First-principles data

r2SCAN+rVV10 gives the reaction SiH2(g) → SiH2* (addition to dangling bonds; one Si atom bonds to the bare site) at a bare Si atom on otherwise hydrogen-covered 4H-SiC(0001) (with an H-terminated Si neighbour, 0.98 nm² supercell) (remark: not checked against measurements; a structure isn't fully relaxed) a reaction energy relative to the separated reactants of -2.79 eV.
RPBE//rev-vdW-DF2 predicts that CH<sub>2</sub>OH* → HCHO* + H* on the Si-terminated NiSi<sub>2</sub>(111) surface (remark: not checked against measurements) has a surface reaction energy ΔE, each adsorbate in its own cell of -0.11 eV.
rev-vdW-DF2 on r2SCAN+rVV10 geometries gives the reaction Si-O + H2O → Si-OH + H-O of one molecule with one Si-O bond in Na<sub>2</sub>Si<sub>2</sub>O<sub>5</sub> (amorphous) (one typical site, d(Si–O) = 1.58 Å, ∠Si–O–X = 92°, 108° and 132° to this bond, attacked Si coordination 4 O, leaving O coordination 1 Si + 3 Na) (remark: the same calculation in r2SCAN+rVV10 missed its lab check on reaction energies; a learned potential made the glass; other bonds change too; the search is unsure in glasses with a metal; the attacked bond doesn't fully break) a product-state energy with the free molecule plus empty glass as the zero of energy (negative = more stable) of 0.14 eV.
r2SCAN+rVV10//rev-vdW-DF2 predicts that the surface reaction CH<sub>3</sub>C(CH)C(CH<sub>2</sub>)CH<sub>3</sub>_ads → CH<sub>3</sub>C(CH)C(CH)CH<sub>3</sub>_ads + H_ads on single-crystal Ru(10-11) (remark: not checked against measurements) has a surface reaction energy ΔE, each adsorbate in its own cell of -0.65 eV.
HSE06-D3(BJ)//r2SCAN+rVV10 gives the reaction Si2H5* + H* → SiH2* + SiH4(g) (elimination from an adsorbed fragment; the group's SiH3 leaves with the other site's H, and its Si atom bonds to that site) at the two atoms of one dimer (Ge-Si2H5 and Ge-H) on otherwise H-covered Si(001) with a (2×1) reconstruction (surface cell area 2.36 nm²) (remark: not checked against measurements) a ΔE to the non-interacting products (reaction energy) of 1.33 eV, a reaction energy with products still adsorbed of 0.99 eV and an E<sub>des</sub> of the gaseous product of 0.34 eV.
optB88-vdW//rev-vdW-DF2 gives the reaction CH3N(C)CH2* → CH3NC* + CH2* on Mo(110) (remark: not checked against measurements) a surface reaction energy ΔE, each adsorbate in its own cell of -0.89 eV.
r2SCAN+rVV10//rev-vdW-DF2 gives the reaction CNH2* → NH2* + C* on Si-terminated Mo3Si(110) (remark: not checked against measurements) a surface reaction energy ΔE, each adsorbate in its own cell of 0.04 eV.
r2SCAN+rVV10//rev-vdW-DF2 predicts that the surface reaction CH<sub>3</sub>CH(CH<sub>3</sub>)NCHCHNC(CH<sub>2</sub>)CH<sub>3</sub>_ads → CH<sub>3</sub>CH(CH<sub>3</sub>)NCHCHNC(CH)CH<sub>3</sub>_ads + H_ads on NiAl(110), Al/Ni termination (remark: not checked against measurements) has a surface reaction energy ΔE, each adsorbate in its own cell of -0.04 eV.
rev-vdW-DF2 predicts that the surface reaction AlHBr_ads → AlBr_ads + H_ads on single-crystal W(110) (remark: this method puts whole depositions too far uphill) has a surface reaction energy ΔE, each adsorbate in its own cell of -0.17 eV.
rev-vdW-DF2 predicts that the surface reaction NH<sub>3</sub>(ads) + Cl(ads) → NH<sub>2</sub>(ads) + HCl(ads) on Co/Si-terminated CoSi<sub>2</sub>(110) (remark: not checked against measurements) has a surface reaction energy ΔE, each adsorbate in its own cell of 0.82 eV.
RPBE//r2SCAN+rVV10 predicts that the reaction HfCp(NMe2)3 → Hf(NMe2)3* + C5H5* (HfCp(NMe2)3 = (cyclopentadienyl)tris(dimethylamido)hafnium) on bare C54-phase TiSi<sub>2</sub>(001) (1.57 nm² surface unit cell) (remark: not checked against measurements; other bonds change too; the slab has a lower form) has a ΔE<sub>rxn</sub> (separated reactants → adsorbed products) of 0.51 eV.
rev-vdW-DF2 gives the surface reaction CH<sub>3</sub>NH_ads → CH<sub>3</sub>_ads + NH_ads at the Al/Rh-terminated (110) surface of RhAl (remark: not checked against measurements) a surface reaction energy ΔE, each adsorbate in its own cell of -0.11 eV.